Calculated properties

Crystal & Case & Method & Remark & Activation free energy at 25 °C (largest rise from the reactants or any earlier minimum) [kJ mol⁻¹] & Base-10 logarithm of the per-bond Eyring rate in s⁻¹ at 25 °C and a pre-associated etchant concentration of 1 mol L⁻¹ \\
\hline
aqueous cleavage of the Si-H bond of Si(OH)-H on an edge of a ten-atom cage cut from silicon and capped with H, as on a (100) face (a cluster model of silicon) by F⁻ with NH4⁺ & 3 additional explicit water molecules, 1 M preassociated etchant, associative pathway & PBE0-D3(BJ)/SMD//B3LYP-D4 & this method missed its lab check & 67.9 & 0.9 \\
reaction in which the F⁻ anion, accompanied by the NH$_4$⁺ cation, splits the Si–O bond of Si(CH$_3$)$_2$(OH)–OSi(OH)$_3$ (a cluster model of a low-dielectric-constant organosilicate) in water & 3 additional explicit water molecules, 1 M preassociated etchant, associative pathway & PBE0-D3(BJ)/SMD//B3LYP-D4 & this method missed its lab check & 74.5 & -0.3 \\